Computed values

* B2 Os5 Si1 W2 in P4/mbm: r²SCAN calculated band gap 0.00 eV
* B1 Ca1 Pd6 Y1 in R-3m: r²SCAN net moment 0.00 μB/atom
* Cu4 Nb3 Rh11 (010) surface in Cmmm: r²SCAN work function 4.65 eV
* BaLu2Hf4S12 in P-1: r²SCAN electronic permittivity by r2SCAN 5.95
* B6 Cr5 (081) surface in Cmmm: r²SCAN surface energy 2.75 J/m2
* Al2 Te4 V1 in R-3m: r²SCAN+rVV10 barrier to sliding 1.43 meV/Å², barrier to sliding, at the harder gap if there are two 1.43 meV/Å²
* Sc16 Se32 Sr7 Te1 in P-1: HSEsol energy of formation -1.95 eV/atom
* CrB-type tantalum monoboride (010) surface: GGA-PBEsol work function 4.87 eV; vs experiment: TaB (Cmcm): work function = 2.89 eV
* Rh3 Sc4 Sn1 (112) surface in P4/mmm: RPBE (remark: on (112), next to Rh and Sc) barrier to splitting gaseous N2 in RPBE 0.66 eV, barrier to splitting adsorbed N2 in RPBE 0.86 eV, transition-state energy for splitting N2 in RPBE 0.66 eV, energy of N2's fragments side by side in RPBE -0.66 eV
* ZnAl2P2S in Pmn21, start: r²SCAN: G₀W₀@r²SCAN least direct gap by G0W0 from r2SCAN 3.01 eV, excess of the least direct gap over the band gap by G0W0 from r2SCAN 0.02 eV
* In2Se3 (diindium triselenide) in R3m, interstitial hydrogen atom: the study of a defect (r²SCAN+rVV10, against HSE06's band edges) defect's formation energy in mid-gap, under the growth that favours it 0.68 eV
* Ba1 Li2 S4 Sn1 in I-42m: r²SCAN+rVV10 volume 23.6 Å³/atom